Computed values

LDA run on simple cubic Ge finished: bulk modulus B = 84 GPa [observed: Ge (phase not stated): bulk modulus 77 GPa (powder, from equation-of-state fit, energy-dispersive X-ray diffraction)]
PET-OMat-S (machine-learned potential) run on AsHf (space group Fm-3m, #225) finished: bulk modulus B = 125 GPa
GFN1-xTB (tight binding) run on AsIn3P2 (space group I-4m2, #119) finished: bulk modulus B = 62 GPa
PET-OMAD-S (machine-learned potential) run on double perovskite AgBr6Cs2In finished: bulk modulus B = 27 GPa
MACE-MPA-0 (machine-learned potential) run on AsNbO5 (space group P4/nmm, #129) finished: bulk modulus B = 84 GPa
r2SCAN+rVV10 run on MoO3-II finished: bulk modulus B = 61 GPa
AM05 run on In3GaAs4 (space group P-43m) finished: bulk modulus B = 58 GPa
LDA run on Cd2MgSe3 (space group P3m1) finished: bulk modulus B = 59 GPa